First-principles data

an O vacancy near the interface of amorphous HfO2 on monolayer WSe2, 3.5 Å into the amorphous HfO2 from interface 2, at a site bonded to 4 Hf by r2SCAN+rVV10 (remark: one site in one model; shallow levels aren't counted; a lower structure may be missing) -> charge state stable throughout the bandgap of single-layer WSe<sub>2</sub> 2 e